According to DFT (PBEsol), monoclinic CSnO4 (C2) has a direction-averaged hole mass mh (harmonic mean) of 2.600 mₑ. According to GFN1-xTB (tight binding), hexagonal BN (P-6m2) (remark: doubtful) has a direction-averaged hole mass mh (harmonic mean) of 1.855 mₑ. At the DFT (r2SCAN) level, orthorhombic B3Al2P3As2 (Imm2) shows a direction-averaged hole mass mh (harmonic mean) of 0.275 mₑ. At the DFT-LDA level, Na2Ba6TaBiO12 (R-3) (remark: doubtful) shows a direction-averaged hole mass mh (harmonic mean) of 3.500 mₑ. According to DFT (PBE), monoclinic MgPbGe2N4 (Cm) (remark: doubtful) has a direction-averaged hole mass mh (harmonic mean) of 1.073 mₑ. At the mBJ level, tetragonal Sr3HfSn2O9 (P4/mmm) (cell parameters taken from Sr3HfTi2O9) shows a direction-averaged hole mass mh (harmonic mean) of 1.843 mₑ. At the r²SCAN+rVV10 level, As3N5 (Imm2) (+2.4% biaxial strain in the (100) plane) shows a direction-averaged hole mass mh (harmonic mean) of 1.375 mₑ, a strain energy per atom of 6.415 meV per atom and a mean in-plane stress (negative in compression) of 4.003 GPa. According to optB86b-vdW, orthorhombic CdInAlO4 (Imma) (+3% equibiaxial strain in (001)) has a direction-averaged hole mass mh (harmonic mean) of 1.368 mₑ. According to DFT-LDA, tetragonal BaPbZr2O6 (P4/mmm) (+1% equibiaxial strain in (001)) (remark: doubtful) has a direction-averaged hole mass mh (harmonic mean) of 1.481 mₑ. Measurements on SiC (6H, P63mc) find a hole mass of 1 m_e. According to DFT (PBE), 8H-SiC (P63mc) has a direction-averaged hole mass mh (harmonic mean) of 0.617 mₑ. According to DFT-LDA, GeSiN2O (Cm) (remark: doubtful) has a direction-averaged hole mass mh (harmonic mean) of 2.801 mₑ. According to DFT (r2SCAN), trigonal TiSn3S3Se5 (P3m1) (biaxially strained by +1% in the (0001) plane, cell otherwise fixed) has a direction-averaged hole mass mh (harmonic mean) of 0.886 mₑ. At the DFT (PBE) level, Pb3Zr2O7 (I4/mmm) shows a direction-averaged hole mass mh (harmonic mean) of 0.572 mₑ. At the PBE+D4 level, a sheet of Sb2S3 shows a direction-averaged hole mass mh (harmonic mean) of 2.794 mₑ. At the vdW-DF-C09 level, tetragonal ScAlN2 (P4/mmm) (+3% shear deformation between [100] and [001]) shows a direction-averaged hole mass mh (harmonic mean) of 0.318 mₑ, a strain energy per atom of 5.729 meV per atom and a shearing stress (τ) of 6.113 GPa. At the DFT (PBEsol) level, orthorhombic KScPb2S6 (Amm2) (remark: doubtful) shows a direction-averaged hole mass mh (harmonic mean) of 0.348 mₑ. According to DFT (PBE), orthorhombic Ge2N2O (Cmc21) (+1% equibiaxial strain in (100)) (remark: doubtful) has a direction-averaged hole mass mh (harmonic mean) of 1.436 mₑ. At the DFT-LDA level, monoclinic LaAgSTe (P21/c) shows a direction-averaged hole mass mh (harmonic mean) of 0.296 mₑ. According to DFT (PBEsol), a 2D sheet of GeSb2Te4 has a direction-averaged hole mass mh (harmonic mean) of 0.220 mₑ and an average in-plane Young's modulus of the sheet of 88.09 N/m. According to DFT (r2SCAN), marcasite FeS2 (Pnnm) has a direction-averaged hole mass mh (harmonic mean) of 0.782 mₑ. At the PW91 level, antifluorite Li2Te (at 2 GPa) shows a direction-averaged hole mass mh (harmonic mean) of 0.450 mₑ. At the DFT (PBEsol) level, tetragonal BaSrTi2O6 (P4/mmm) (-0.5% equibiaxial strain in (110)) shows a direction-averaged hole mass mh (harmonic mean) of 1.123 mₑ, a strain energy per atom of 0.860 meV per atom and a mean in-plane stress (negative in compression) of -1.942 GPa. At the SCAN level, orthorhombic Ga5P2As2Sb (Imm2) shows a direction-averaged hole mass mh (harmonic mean) of 0.123 mₑ. According to DFT (PBE), tetragonal BaSrHfSnO6 (P4/nmm) has a direction-averaged hole mass mh (harmonic mean) of 1.266 mₑ.